Simulation summary

## Ga$_{2}$SSe$_{2}$ (space group I4$_{1}$md)
LDA results
mean electron mass: 0.19 m_e

## CsIN$_{3}$Rb (space group P42$_{1}$2)
rMS-RPBEl results
mean electron mass: 0.77 m_e

## Al5AsSb4 (space group I-4)
PBEsol results
remark: doubtful
mean electron mass: 0.35 m_e

## Cd$_{2}$SeTe$_{3}$Zn$_{2}$ (space group Cm)
r2SCAN results
mean electron mass: 0.10 m_e

## Cs$_{4}$SSe (space group R-3m)
r2SCAN results
mean electron mass: 0.35 m_e

## AuClI$_{2}$K$_{4}$ (space group P2/m)
r2SCAN results
mean electron mass: 0.68 m_e

## RbSe$_{2}$Ta (space group P-6m2)
HSE06 results
mean electron mass: 0.56 m_e

## N$_{2}$ScY (space group C2/m)
HSE06 results
remark: doubtful
mean electron mass: 0.25 m_e

## Be$_{2}$Br$_{5}$ClCs$_{2}$ (space group Cm)
PBEsol results
mean electron mass: 0.35 m_e

## Cd$_{4}$MgTe$_{5}$ (space group Imm2)
PBEsol results
mean electron mass: 0.08 m_e

## Al$_{3}$As$_{5}$GaSc (space group Imm2)
LDA results
mean electron mass: 0.93 m_e

## Cs2KRbCa4Sb4 (space group I4mm)
r2SCAN results
mean electron mass: 0.64 m_e

## CdGeIn$_{4}$O$_{8}$ (space group R3m)
LDA results
remark: doubtful: the gap is so narrow that the bands may be inverted
mean electron mass: 0.83 m_e

## Sr2Se5S (space group P1)
r2SCAN results
remark: doubtful
mean electron mass: 0.35 m_e

## O$_{4}$SbY (space group P2$_{1}$/c)
PBEsol results
mean electron mass: 0.42 m_e

## CaS$_{2}$TeZn$_{2}$ (space group P3m1)
r2SCAN results
mean electron mass: 0.20 m_e

## Ti2Ru3Sb2 (space group R3m)
r2SCAN+SOC results
mean electron mass: 0.69 m_e

## MgRb$_{2}$Se$_{4}$Th (space group P2/m)
r2SCAN+D3(BJ)+SOC results
mean electron mass: 0.74 m_e

## Bi$_{2}$GeSe$_{6}$Si (space group P31m)
r2SCAN+D3(BJ) results
remark: doubtful
mean electron mass: 0.18 m_e

## N$_{2}$OScTa (space group Ima2)
PBEsol results
mean electron mass: 0.39 m_e

## CdLiO$_{4}$P (space group I-4)
optB88-vdW results
mean electron mass: 0.54 m_e

## zinc silicate (space group Cmc2$_{1}$)
r2SCAN results
mean electron mass: 0.29 m_e

## Be2Zn2S3Se (space group Pm)
AM05 results
mean electron mass: 0.53 m_e

## SiTeS4 (space group P2/m)
MVS results
mean electron mass: 0.28 m_e

## MgSe$_{3}$TeZn$_{3}$ (space group R3m)
HSE06 results
mean electron mass: 0.15 m_e

## Hf$_{3}$Se$_{5}$Te (space group P31m)
rVV10 results
mean electron mass: 0.44 m_e

## Lu3O4Br (space group P4/mmm)
PBEsol results
mean electron mass: 0.33 m_e

## Ag$_{2}$BScSe$_{4}$ (space group I-4)
PBEsol results
mean electron mass: 1.08 m_e

## AlGa$_{4}$InP$_{6}$ (space group P3m1)
LDA results
mean electron mass: 0.18 m_e

## Al$_{2}$BGaN$_{4}$ (space group P3m1)
TPSS results
mean electron mass: 0.30 m_e

## CaMgH2N2 (space group Pnnm)
SOGGA results
mean electron mass: 0.27 m_e

## Li$_{3}$Lu$_{2}$Pt$_{3}$ScSi$_{3}$ (space group Imm2)
PBEsol results
remark: doubtful
mean electron mass: 0.56 m_e